{"compound": "Ti2ZrN3", "space_group": "Immm, orthorhombic", "method": "DFT (r2SCAN)", "volume [Å³/atom]": 10.4}
{"compound": "Pd5Fe", "space_group": "Cmmm, orthorhombic", "method": "OFR2", "volume [Å³/atom]": 14.3}